Compound, System, Functional, Remark, Ionisation constant pKa at 25 °C
the aqueous equilibrium [Fe(C2H8N2)(H2O)4]²⁺ ⇌ [Fe(C2H8N2)(OH)(H2O)3]⁺ + H⁺, "ligand, in any protonation state: ethylenediamine", r2SCAN-D4/SMD//B3LYP-D4 with 12 explicit outer waters, the same calculation in ωB97M-V/SMD missed its lab check; the method's mean absolute error on like measurements is 2.6 log units, 5.5